compound; method; nearest surface Co distance from adsorbate C [Å]; nearest surface Co distance from adsorbate O [Å]; C–H bond length in the adsorbate [Å]; longest intra-adsorbate C-C bond length [Å]; C–O bond length in the adsorbate [Å]
CH3CH2CO_ads on cobalt (0001); rev-vdW-DF2; 1.87; 2.00; 1.10; 1.54; 1.32